Q: What does rev-vdW-DF2 give for the reaction Ru(acac)2(CO)2(g) + 3 N2H4(g) → Ru(s) + 6 HCN(g) + 6 CO(g) + 10 H2(g) (acac: acetylacetonate) (remark: this method missed its lab check, putting depositions too far uphill)?
A: The reaction energy (electronic) is 15.67 eV, the ΔG_rxn (200 °C, each gas at 1 bar) is 0.49 eV, the ΔG_rxn (300 °C, each gas at 1 bar) is -2.05 eV and the ΔG_rxn (400 °C, each gas at 1 bar) is -4.61 eV.